[RPBE//r²SCAN+rVV10] initially clean W(110) after adsorption of 7.1 I atoms per nm², reaction I(g) → I(surface), 0.85 nm² cell (remark: r2SCAN+rVV10 missed its lab check): mean energy change of the reaction on going from zero to this coverage = -2.45 eV
[r²SCAN+rVV10] initially bare Al(100), after adsorbing 0.8 N per nm², reaction 1/2 N2(g) → N(surface), 1.27 nm² cell (remark: this method missed its lab check; a rebuilt layer, which a real surface needn't reach): mean energy change of the reaction on going from zero to this coverage = -1.20 eV
[rev-vdW-DF2//r²SCAN+rVV10] GaN(0001) with 75% of the surface Ga atoms terminated by NH2 and 25% by NH3, after replacement of 2.9 NH2/nm² with Cl, reaction NH2(surface) + 1/2 Cl2(g) → Cl(surface) + 1/2 N2(g) + H2(g), 1.05 nm² cell (remark: not checked against measurements; the polar slab has an unscreened field): mean energy change of the reaction on going from zero to this coverage = -1.13 eV
[r²SCAN+rVV10] initially bare Rh(100), after adsorbing 10.5 N per nm², reaction NH3(g) → N(surface) + 3/2 H2(g), 1.15 nm² cell (remark: this method missed its lab check; a rebuilt layer, which a real surface needn't reach; its electronic state is in doubt; r2SCAN+rVV10's magnetism here may be an artefact): mean energy change of the reaction on going from zero to this coverage = 0.80 eV
[r²SCAN+rVV10] initially bare α-quartz SiO2(0001), closed by siloxane bridges, after replacing 3.5 O per nm² by S, reaction O(surface) + 1/2 S2(g) → S(surface) + 1/2 O2(g), 1.44 nm² cell (remark: not checked against measurements): mean energy change of the reaction on going from zero to this coverage = 3.09 eV
[RPBE//r²SCAN+rVV10] 4H-SiC(11-20), clean before adsorbing 7.5 H nm⁻², reaction 1/2 H2(g) → H(surface), 1.07 nm² cell (remark: r2SCAN+rVV10 missed its lab check on metals): mean energy change of the reaction on going from zero to this coverage = -1.10 eV, average ΔE of reaction over the coverage range from 3.7 per nm² to the present coverage = -1.10 eV
[RPBE//r²SCAN+rVV10] Ge(110), with one H on each top Ge atom, after adsorbing 0.7 O per nm², reaction 1/2 O2(g) → O(surface), 1.36 nm² cell (remark: r2SCAN+rVV10 missed its lab check on metals): mean energy change of the reaction on going from zero to this coverage = -2.27 eV
[rev-vdW-DF2//r²SCAN+rVV10] initially bare NiSi(010), in the setting Pnma, whose b is the shortest axis, after adsorbing 3.5 N per nm², reaction 1/2 N2(g) → N(surface), 1.13 nm² cell (remark: not checked against measurements; a rebuilt layer, which a real surface needn't reach; the starting surface has a lower form): mean energy change of the reaction on going from zero to this coverage = -1.03 eV, average ΔE of reaction over the coverage range from 0.9 per nm² to the present coverage = -1.05 eV
[rev-vdW-DF2//r²SCAN+rVV10] diamond(100)-(2×1), with one H on each dimer atom, after replacing 11.9 H per nm² by Br, reaction H(surface) + 1/2 Br2(g) → Br(surface) + 1/2 H2(g), 1.01 nm² cell (remark: r2SCAN+rVV10 missed its lab check on metals; a rebuilt layer, which a real surface needn't reach): mean energy change of the reaction on going from zero to this coverage = 1.26 eV
[RPBE//r²SCAN+rVV10] initially bare m-WO3(001) at an oxygen replacement density of 1.8 nm⁻², with 2 Cl taking the place of each O, reaction O(surface) + 2 HCl(g) → 2 Cl(surface) + H2O(g), 1.08 nm² cell (remark: not checked against measurements): mean energy change of the reaction on going from zero to this coverage = 0.38 eV, average ΔE of reaction over the coverage range from 0.9 per nm² to the present coverage = 0.18 eV
[(RPA+rSE)@PBEsol//r²SCAN+rVV10] Si(100)-p(2×2) + 6.8 I/nm², adsorbed on the bare buckled-dimer surface, reaction 1/2 I2(g) → I(surface), 1.18 nm² cell (remark: r2SCAN+rVV10 missed its lab check on metals): mean energy change of the reaction on going from zero to this coverage = -1.89 eV
[r²SCAN+rVV10] single-layer MoS2 with 8.6 adsorbed H atoms per nm², reaction 1/2 H2(g) → H(surface), 1.40 nm² cell (remark: not checked against measurements; a rebuilt layer, which a real surface needn't reach): mean energy change of the reaction on going from zero to this coverage = 0.89 eV, average ΔE of reaction over the coverage range from 5.7 per nm² to the present coverage = 0.55 eV
[RPBE//r²SCAN+rVV10] initially bare amorphous Al2O3, after replacing 0.9 O per nm² by S, reaction O(surface) + 1/2 S2(g) → S(surface) + 1/2 O2(g), 1.11 nm² cell (remark: not checked against measurements; one patch of a glass that a learned potential made): mean energy change of the reaction on going from zero to this coverage = 1.79 eV
[RPBE//r²SCAN+rVV10] initially bare NbN(100) with 2.6 N per nm² removed and 3 F put in place of each, reaction N(surface) + 3/2 F2(g) → 3 F(surface) + 1/2 N2(g), 0.78 nm² cell (remark: not checked against measurements): mean energy change of the reaction on going from zero to this coverage = -10.26 eV
[HSE06//r²SCAN+rVV10] initially bare rutile SnO2(110), after replacing 2.3 O per nm² by S, reaction O(surface) + H2S(g) → S(surface) + H2O(g), 1.29 nm² cell (remark: not checked against measurements; sensitive to the slab's thickness): mean energy change of the reaction on going from zero to this coverage = -0.68 eV, average ΔE of reaction over the coverage range from 1.6 per nm² to the present coverage = -0.60 eV
[RPBE//r²SCAN+rVV10] initially clean Ag(111) after adsorption of 6.9 F atoms per nm², reaction HF(g) → F(surface) + 1/2 H2(g), 0.86 nm² cell (remark: r2SCAN+rVV10 missed its lab check): mean energy change of the reaction on going from zero to this coverage = 0.64 eV
[RPBE//r²SCAN+rVV10] initially clean Nb(110) after adsorption of 13.0 O atoms per nm², reaction O(g) → O(surface), 0.92 nm² cell (remark: r2SCAN+rVV10 missed its lab check): mean energy change of the reaction on going from zero to this coverage = -6.89 eV
[r²SCAN+rVV10] initially clean Au(111) after adsorption of 10.3 F atoms per nm², reaction F(g) → F(surface), 0.87 nm² cell (remark: this method missed its lab check; a rebuilt layer, which a real surface needn't reach): mean energy change of the reaction on going from zero to this coverage = -2.68 eV
[r²SCAN+rVV10] initially bare hexagonal La2O3(0001), after replacing 1.7 O per nm² by 2 F each, reaction O(surface) + F2(g) → 2 F(surface) + 1/2 O2(g), 1.20 nm² cell (remark: not checked against measurements): mean energy change of the reaction on going from zero to this coverage = -5.81 eV
[RPBE//r²SCAN+rVV10] initially bare Si-Co-Si-trilayer-terminated CoSi2(111) after adsorption of 8.2 Cl per nm², reaction HCl(g) → Cl(surface) + 1/2 H2(g), 1.10 nm² cell (remark: not checked against measurements): mean energy change of the reaction on going from zero to this coverage = -0.79 eV
[RPBE//r²SCAN+rVV10] initially bare Ir(100), after adsorbing 3.4 O per nm², reaction O(g) → O(surface), 1.18 nm² cell (remark: r2SCAN+rVV10 missed its lab check): mean energy change of the reaction on going from zero to this coverage = -4.57 eV
[rev-vdW-DF2//r²SCAN+rVV10] SrTiO3(001) (tetragonal, TiO2-terminated), starting from the bare surface, with 7.4 O per square nanometre exchanged for 2 Cl apiece, reaction O(surface) + 2 HCl(g) → 2 Cl(surface) + H2O(g), 1.21 nm² cell (remark: not checked against measurements; a rebuilt layer, which a real surface needn't reach): mean energy change of the reaction on going from zero to this coverage = -1.09 eV, average ΔE of reaction over the coverage range from 5.0 per nm² to the present coverage = -0.51 eV
[r²SCAN+rVV10] reconstructed clean C54-TiSi2(001) after adsorption of 3.8 O per nm², reaction O(g) → O(surface), 1.57 nm² cell (remark: not checked against measurements; a rebuilt layer, which a real surface needn't reach): mean energy change of the reaction on going from zero to this coverage = -7.08 eV
[rev-vdW-DF2//r²SCAN+rVV10] Cl-covered AlN(10-10) at a coverage of 8.6 Cl atoms/nm², starting from the clean surface, reaction Cl(g) → Cl(surface), 0.93 nm² cell (remark: not checked against measurements; a rebuilt layer, which a real surface needn't reach): mean energy change of the reaction on going from zero to this coverage = -3.22 eV